Computed values

CaBrCl (P21/m) / r2SCAN+rVV10 / average volume per atom 30.2 Å^3/atom
Rb3Cd2MnBr9 (P-3m1) / r2SCAN+U+rVV10 / E_f -1.46 eV atom⁻¹